AgPt2SeS2 (C2/m)
functional: r2SCAN+rVV10
shear modulus: 27 GPa
Young's modulus: 72 GPa

chalcopyrite BeSiAs2 (I-42d)
functional: HSE
energy of formation: -0.3 eV per atom

CuMg3AlTe5 (3 2 2) (P1)
functional: r2SCAN+rVV10
surface energy: 0.5 J/m²

RhTaVO6 (P42nm)
functional: r2SCAN+U
energy of formation: -2.3 eV per atom

NpNi4As2 (P4_2/mnm)
functional: r²SCAN
energy of formation: -0.6 eV per atom

AuTh2Nb3O12 (C2/c)
functional: r²SCAN
volume: 14 Å³ per atom

GeSi11C12 (P31m)
functional: r²SCAN
energy of formation: -0.2 eV per atom

TiTa6V12WS38 (P-3)
functional: HSE
computed band gap: 0.0 eV

Os3Ir (Pmmn)
functional: r²SCAN
computed band gap: 0.0 eV
experiment: Os3Ir (phase not stated): band gap = 0 eV (a metal, no gap)

ScTa5C6 (C2/m)
functional: r²SCAN
density: 12.60 g/cm³
energy above competing phases: -8 meV/atom
cohesive energy: 8.24 eV/atom
states at Fermi level: 0.26 per eV per atom

CsMg4B3N6 (P-1), element: Cs
functional: r2SCAN, harmonic
root-mean-square displacement of Cs along one axis at 298 K by r2SCAN: 0.173 Å

Cr5B4 (P42/mmc)
functional: GGA-PBEsol
shear modulus: 220 GPa
Young's modulus: 535 GPa